With DFT-r2SCAN, we obtain for a Zn atom (bonded to 4 O; 3.45 Å from the defect) at an O vacancy holding two H (charge 0; as two H on metals; the missing O was bonded to 1 In, 1 Ga and 1 Zn; nearest metals Ga at 1.7 Å, Zn at 2.0 Å, In at 2.6 Å, Zn at 3.0 Å and In at 3.6 Å) in a-InGaZnO₄ at a low density of 5.24 g/cm³ (remark: not checked against measurements; a learned potential made the glass; includes a lasting rearrangement of the glass; with the core hole its sign may differ) a Zn 1s binding energy shift in the initial-state approximation, relative to the Zn mean in the pristine film of 0.35 eV and a change in the atom's initial-state Zn 1s binding energy on introducing the defect of 0.41 eV.
With r2SCAN+rVV10, we obtain for a gain peak (mostly the bend of OH bonded to Si) in the infrared difference spectrum (after less before, reacting groups only, field normal to the surface, 20 cm-1 line width) of the step O-H* + SiMe3(NEt2) → O-SiMe2(NEt2)* + CH4 on OH-terminated amorphous SiO₂ (4.1 OH nm⁻²) (cell area 1.5 nm²) (remark: such values missed their lab check in r2SCAN+rVV10; one small patch, and a learned potential made the glass; the product may have lower forms) a harmonic normal-mode frequency of 1222 cm⁻¹.
Calculations on a near-interface Ge vacancy in SiO₂/Si₀.₅Ge₀.₅(001) (Si₀.₅Ge₀.₅ pseudomorphic to Si) (3.3 Å into Si₀.₅Ge₀.₅ from interface 2, local environment 2 Ge + 2 Si) with TASK (remark: one site in one model; a nearby site is lower; a lower state of another sort isn't counted; not converged with the cell's size; the same calculation in HSE06 missed its lab check) yield a defect effective U parameter centered on charge state 0 of 0.09 eV.
Calculations on the P-S pair (P(Ge)–S(Ge)) in diamond-cubic germanium [Fd-3m, No. 227] (at the measured lattice, charge +1, atom: S with 3 Ge at 2.37 Å, part of the defect) with r2SCAN ΔSCF (remark: such values missed their lab check, which had only other elements; one k-point can split like atoms by about 0.3 eV) yield a S 2p core-level binding energy shift relative to substitutional S on the Ge site in charge state 0 of 0.25 eV, an initial-state contribution to the S 2p core-level shift relative to substitutional S on the Ge site in charge state 0 of 0.09 eV and a final-state contribution to the S 2p core-level shift relative to S on the Ge site in charge state 0 of 0.16 eV.
With optB88-vdW//rev-vdW-DF2, we obtain for OH adsorbed on (111)-oriented rhodium after prior adsorption of 1.3 C₅H₅ groups per nm² (surface cell area 1.57 nm²) (remark: the same calculation in rev-vdW-DF2 missed its lab check on clean surfaces; the clean surface's cell may differ in width) a weakening of adsorption relative to the clean surface (positive if weaker) of -0.03 eV.
With PBEsol ΔSCF on r2SCAN+rVV10 geometries, we obtain for an N atom (in C4H12N2Ti; bonded to 2 C and Ti, and to W of the surface) of the adsorbed product of the step Ti(NMe2)3* → Ti(NMe2)2* + NMe2* (earlier: Ti(NMe2)4 dissociates at its bond to NMe2) on bare W(110) (coverage 0.88 per nm²) (remark: its lab check passed, but had no case like this; the product may have lower forms) a N 1s binding energy (referenced to the Fermi level, calibrated to one measured line) of 398.65 eV.
Calculations on an O atom (neighbours Ga at 1.88 Å (which has 4 O), In at 2.08 Å (4 O), In at 2.13 Å (4 O); 2.35 Å from the defect) at an O vacancy (charge 0; the missing O was bonded to 3 In and 1 Ga; nearest metals In at 1.6 Å, In at 2.0 Å, Ga at 2.4 Å, In at 2.4 Å and In at 3.7 Å) in amorphous indium gallium oxide with an atomic In:Ga ratio of 1:1 (broadened by 1 eV, energy scale aligned to the experimental peak of ZnO) with LAK with a full core hole on r2SCAN geometries (remark: such values missed their lab check; a learned potential made the glass) yield an O K-edge onset energy (σ = 0.25 Mb) of 531.20 eV, a spectral centroid Ec of the oxygen K-edge absorption in the range 528 to 548 eV of 538.31 eV, an oxygen K-edge absorption peak energy (1st of 2 peaks) of 533.0 eV and a hν at the 2nd of 2 O K-edge absorption maxima of 538.8 eV.
With DFT-r2SCAN, we obtain for the F-Sc pair (F(N)–Sc(Ga)) in wurtzite gallium mononitride [P6₃mc, No. 186] (charge state +2) a q_Bader(N) averaged over 3 atoms 2.6 Å from the defect center of -1.65 e, a q_Bader(Ga) averaged over 3 atoms 2.7 Å from the defect center of 1.60 e, a QTAIM charge of a single N atom 3.0 Å away from the defect centre of -1.62 e, a q_Bader(N) averaged over 4 atoms 3.3 Å from the defect center of -1.60 e, a QTAIM charge of a single Ga atom 3.4 Å away from the defect centre of 1.62 e and a q_Bader(N) averaged over 2 atoms 3.7 Å from the defect center of -1.60 e.
With HISS, we obtain for Fe in an interstitial position in zinc-blende gallium monoarsenide (M_tot = 4 μ_B at q = +2, M_tot = 3 μ_B at q = +1, metastable state at q = +2) (remark: such values missed their lab check) an emission FWHM at 0 K for electron capture in charge state +2 of 0.12 eV.
Calculations on the reaction Ir(C2H4)2(acac)* → Ir(C2H4)2* + acac* on Ir(211) precovered with 2.2 Si per nm² (1.82 nm² cell, acac: acetylacetonate) with r2SCAN+rVV10//rev-vdW-DF2 (remark: the same calculation in rev-vdW-DF2 missed its lab check on clean surfaces' barriers; an adsorbed state may be short-lived) yield an activation energy (Ea) relative to the adsorbed reactant state of 0.62 eV.
Calculations on B incorporated on the Si sublattice paired with vanadium incorporated on the Si sublattice in 4H-carborundum [P6₃mc, No. 186] (4H polytype, charge -1, spin 1/2, on the hexagonal site of Si and the quasi-cubic site of Si, about C1 symmetry, nucleus: Si with 4 C at 1.86 to 1.89 Å, 3.09 Å from the atom with the most spin) with DFT-HSE06 (remark: the isotropic part lacks core polarization) yield a smallest-magnitude principal value of the ²⁹Si hyperfine tensor of -28.2 MHz, a ²⁹Si A-tensor principal component of second-largest magnitude of -28.6 MHz and a ²⁹Si A-tensor eigenvalue of greatest magnitude of -33.4 MHz.
Calculations on Al on Cd's site at the Cd core of the 30° Shockley partial in CdTe [F-43m] (Burgers vector 1/6⟨112⟩, line along ⟨110⟩, glide plane (111), core structure: glide set, unreconstructed, one defect per 18.5 Å of line) with DFT-r2SCAN (remark: this method missed its lab check in Si; includes the potential of a charged line, which depends on the cell) yield a dislocation binding energy for a Fermi level 0.36 eV above the valence band maximum, positive if attractive of -0.15 eV and a dislocation binding energy for a Fermi level 1.12 eV above the valence band maximum, positive if attractive of 0.67 eV.
With PBEsol ΔSCF on r2SCAN+rVV10 geometries, we obtain for a surface Hf atom (bonded to 5 O and F, and to Cl of the adsorbate; 3.4 Å below the adsorbate-free surface's top heavy atom) beside intact adsorbed SiMe3Cl on amorphous HfO₂ surface with F at an areal density of 6.7 atoms/nm² (adsorbed at an areal density of 0.84/nm²) (remark: its lab check passed, but had no case like this; one small patch, and a learned potential made the glass; the surface is metastable, as it has a lower form; its calibration, in a metal, may not carry over; less sure for a transition metal in a compound) a Hf 4f7/2 BE (vs. E_vac of the adsorbate-free surface, one-point calibration to experiment) of 22.19 eV.
With ωB97M-V//r2SCAN+rVV10, we obtain for the ligand transfer F* + GeCl4 → Cl* + GeFCl3, which hands Cl to the added Al atom (originally bonded to 5 F) on AlF₃/α-AlF₃(01-12) with one AlF₃ unit added (1.92 nm² surface cell) (remark: not checked against measurements) a pre-reaction adsorption energy, negative for a bound state of -0.71 eV, a ΔE_rxn (separated reactants → adsorbed products, before desorption) of 0.23 eV and an E_rxn for the most stable form of the surface found, isolated reactants to isolated products of 0.38 eV.
With DFT-PBEsol, we obtain for perovskite BaTiO₃:Sc,F (1 Sc_Ti + 1 F_O per 8 f.u.) (lowest-energy configuration found, relaxed at zero stress, space group Cm, pseudocubic axes a ≤ b ≤ c, single domain, clamped, 0 K) (remark: the same calculation in r2SCAN+rVV10 missed its lab check; the cell is polar, so this may be a frozen ferroelectric's response) a ⟨εs⟩ of 49.1, a static dielectric constant along a of 57.7, a static relative permittivity along the b axis of 57.7 and a static k value in the c direction of 32.0.
With r2SCAN+rVV10, we obtain for a gain peak (mostly the C-H stretch of CH bonded to two C and Ru) in the infrared difference spectrum (after less before, reacting groups only, field normal to the surface, 20 cm-1 line width) of the step RuCp2 → C10H9Ru* + H* (RuCp2 dissociates at a C-H bond of a ring) on Ru(0001), with a quarter layer of O in hcp hollows (2×2) (cell area 1.0 nm²) (remark: not checked against measurements; the product may have lower forms) an infrared intensity per cell of a single line as high as the gain peak of 4.0 km/mol.
Calculations on initially bare VN(100), after replacing 3.0 N per nm² by 3 Cl each (0.67 nm² surface cell) with r2SCAN+rVV10 (remark: a rebuilt layer, which a real surface needn't reach; from a provisional projection; its electronic state is in doubt) yield a mean Cl-V ICOHP for added Cl bonded to 2 V of -2.68 eV and an average Cl–V ICOBI of added Cl atoms coordinated to 2 V of 0.45.
With r2SCAN+rVV10, we obtain for a shorted capacitor of polar (Pca21) Hf0.5Zr0.5O2 (111) between Ir(111) electrodes (6 cation planes thick, ordered alloy, fcc Ir strained to fit the film, abrupt single-domain model, polarization counted from cubic fluorite, polarized from bottom to top, with one O vacancy just under cation plane 2 from the bottom (by its place in the cubic fluorite), on a site that is fourfold in the bulk, one per 45 Å², neutral cell, planes counted from the interface that the polarization points away from) (remark: not checked against measurements) an out-of-plane polar displacement of cations relative to anions in cation layer 1 of -0.25 Å, an out-of-plane polar displacement of cations relative to anions in cation layer 2 of 0.04 Å, an out-of-plane polar displacement of cations relative to anions in cation layer 3 of 0.11 Å, an out-of-plane polar displacement of cations relative to anions in cation layer 4 of 0.15 Å, an out-of-plane polar displacement of cations relative to anions in cation layer 5 of 0.15 Å and an out-of-plane polar displacement of cations relative to anions in cation layer 6 of 0.21 Å.
Calculations on the surface reaction MoO₂Br₂_ads → MoO₂Br_ads + Br_ads on Mo(321) with 7.2 × 10¹⁴ cm⁻² of preadsorbed CO (surface cell area 1.11 nm²) with harmonic transition-state theory on optB88-vdW//rev-vdW-DF2 (remark: the same calculation in rev-vdW-DF2 missed its lab check on clean surfaces' barriers; the saddle has no imaginary mode on a rigid slab; the layer rearranges into a higher form than its reference, and a lower one may exist; may be too fast, as any rise to the separated fragments isn't counted) yield a log10 of the probability of reaction per impinging gas molecule at 300 °C, provided the layer does not block it of 0.0.
With DFT-r2SCAN, we obtain for rhenium in place of an hafnium atom in amorphous Hf₄₁Si₁₁N₄₈ (arithmetic mean over sites) (remark: not checked against measurements; a learned potential made the glass; some hops don't start from their lowest state; sites were chosen for an easy hop of the host's atom) an attractive interaction energy with a neighbouring Hf vacancy (negative if repulsive) of -0.59 eV.
Calculations on an Si2=N• dangling bond near the Si₃N₄/Si(001) interface (in the silicon, 0.6 Å away from interface 1) with DFT-HSE06 (remark: one site in one model; this method failed its lab check) yield a 0/-1 trap level above the silicon valence band edge of 0.28 eV.
Calculations on the etch step (*NH)2(*O)Si(OH) + H2O(g) → (*NH)(*O)Si(OH)2 + *NH2 (H2O breaking the Si-N back bond, with a neighbouring group of the surface as the proton's relay) on amorphous Si₂N₂O surface with 1.7 NH₂/nm², 3.4 OH/nm² and 3.4 NH/nm² (at the silicon atom that originally has 1.62 and 1.66 Å Si-O bonds and 1.70 and 1.73 Å Si-N bonds, losing the 1.73 Å bond, 1.18 nm² per cell) with HSE06-D3(BJ)//r2SCAN+rVV10 (remark: one patch of a glass that a learned potential made; one site of one small amorphous model; the surface is metastable, as it has a lower form) yield a calculated thin-slab energy gap before the reaction step, taking surface states into account of 5.19 eV, a vacuum-referenced highest occupied eigenvalue of the slab prior to the step of -6.25 eV and a pre-reaction lowest unoccupied energy level of the slab with respect to vacuum of -1.06 eV.
Calculations on the gas-phase dissociation Sc(NH2)(OEt)2 → Sc(NH2)(OEt) + OEt with B2GP-PLYP-D3(BJ)//ωB97X-D3(BJ) (remark: not checked against measurements; a structure keeps a stray imaginary mode) yield a bond dissociation energy at 0 K of 5.08 eV.
Calculations on the N-N pair (N(O)–N(O)) in B1 magnesium monoxide (charge +2, spin 1, about D2h symmetry, nucleus: O with 6 Mg at 2.09 to 2.17 Å, 2.72 Å from the atom with the most spin, mean of 4 alike) with DFT-HSE06 yield an isotropic hyperfine interaction with the oxygen-17 nucleus of 1.65 MHz, a ¹⁷O dipolar hyperfine coupling T (A∥ = a_iso + 2T) of -1.41 MHz, a ¹⁷O NQCC of 1.20 MHz, a η of 0.79, a net spin within the atom's Voronoi cell of 0.015 electrons and a p-projected spin magnetization within the atom's PAW sphere of 0.011 electrons.
Calculations on an O atom (bonded to 2 Ga and 1 Zn; 3.00 Å from the defect) (the lower in coupling of 2 such) at an O vacancy holding one H (charge +1; as H on metal; the missing O was bonded to 1 In, 2 Ga and 1 Zn; nearest metals Ga at 1.8 Å, In at 2.3 Å, Ga at 2.8 Å, Zn at 2.9 Å and Zn at 3.2 Å) in amorphous In-Ga-Zn oxide (In:Ga:Zn = 1:4:1) with DFT-r2SCAN (remark: such values missed their lab check; a learned potential made the glass) yield a nuclear quadrupole coupling constant C_Q of ¹⁷O of 4.96 MHz and a quadrupole asymmetry parameter η of 0.29.
Calculations on Pbca HfO₂ with 12.5% Y on the cation sublattice, charge-compensating vacancies on 3.12% of O sites and plane-by-plane dopant filling of adjacent cation planes perpendicular to the polar phase's b axis (Hf₂₈Y₄O₆₂ cell at its equilibrium lattice parameters) with DFT (LDA) yield a shortest pseudocubic lattice parameter of 5.016 Å, a middle pseudocubic lattice parameter of 5.057 Å and a longest pseudocubic axis of 5.175 Å.
Calculations on the band of the antisymmetric Al-N stretch of NH bonded to three Al (one mode per cell) at the reacting site after the step N-H* + Hf(NEtMe)4 → N-Hf(NEtMe)3* + HNEtMe on NH₂/H-terminated AlN(10-10) (one NH₂ on each surface Al, one H on each surface N) (cell area 0.9 nm²) with r2SCAN+rVV10 (remark: the product may have lower forms) yield a mean length of the bonds involved in the stretch of 1.886 Å.
With r2SCAN+rVV10, we obtain for the reaction Si-O + NH3 → Si-NH2 + H-O of one molecule with one Si-O bond in Hf₂Si₂O₅N₂ in non-crystalline form (at one 1.61 Å bond picked for a low product, with the attacked Si bonded to 3 O and 1 N, and the leaving O to 1 Si and 1 Hf at an angle of 97° to the bond) (remark: this method missed its lab check on reaction energies; a learned potential made the glass; other bonds change too; the search is unsure in glasses with a metal) a reaction energy relative to the gas-phase molecule and the pristine glass (negative = exothermic) of -0.27 eV.
Calculations on SiH₂CH₃ on Si-terminated Mo₃Si(110) with 3.7 preadsorbed PF₃ per nm² (surface cell area 1.35 nm²) with rev-vdW-DF2 (remark: the layer rearranges into a higher form than its reference, and a lower one may exist) yield a shortest Si(adsorbate)–Si(surface) bond length of 2.35 Å, a smallest bond length between Si of the adsorbate and Mo of the surface of 2.52 Å, a smallest bond length between H of the adsorbate and Mo of the surface of 1.78 Å, a C–H bond distance in the adsorbate of 1.10 Å, a C–Si bond distance in the adsorbate of 1.86 Å and a d_max(Si-H) within the adsorbate of 1.76 Å.
Calculations on Rh incorporated on the Ga sublattice in ordered Ga₀.₂₅Al₀.₇₅P [P-43m, No. 215] (alloy with ordered site occupancies) with DD-RSH-CAM yield a nearest-neighbour Rh–P distance, charge state -1 of 2.37 Å, an off-center distance of the Rh dopant, charge state -1 of 0.00 Å, a nearest-neighbour Rh–P distance, charge state -2 of 2.35 Å and an off-center distance of the Rh dopant, charge state -2 of 0.18 Å.
With DFT-r2SCAN, we obtain for H_i defect in amorphous In-Sn-Zn oxide, cation ratio In:Sn:Zn = 1:1:1 (charge state -1, present as –OH, cation shell of O: In (2.06 Å), Zn (2.21 Å), In (2.26 Å), second O neighbor of H at 1.88 Å) (remark: a learned potential made the glass; this method's wavenumbers just missed their lab check) an O-H stretching vibration wavenumber without anharmonic correction of 3551 cm⁻¹, a d_O-H of 0.972 Å and a Bader charge on H of 0.59 e.
With DFT-HSE06, we obtain for P on Si's site next to Ti on Hf's site in HfSiO4 [I41/amd] (charge 0, spin 1/2, about C2v symmetry, nucleus: O with 1 Si at 1.63 Å, 1 Ti at 2.10 Å and 1 Hf at 2.25 Å, 2.1 Å from the atom with the most spin, mean of 2 alike) a p-projected spin magnetization within the atom's PAW sphere of -0.005 electrons.